DFT results

At the DFT (r2SCAN) level, the (10-10) surface of Ta4W2Mo3 (space group P-3m1) (3.9 Å film) shows a surface energy γ of 3.3 J/m².
At the DFT-PBEsol level, Hf3IrAl3Si2 (space group P-62m) (remark: without LO-TO splitting) shows an ω<sub>max</sub>(Γ) of 411 cm-1.